Simulation summary

At the DFT-r2SCAN level, RhAu (I41/amd) (using the RhPt cell parameters) shows a mean distance to the nearest neighbour of 2.734 Å and a mean distance from the Au site to its 12 nearest neighbours of 2.737 Å.